AsBa4Br2Cl3 (Imm2) was studied in LAK, where its theoretical band gap equals 1.90 eV.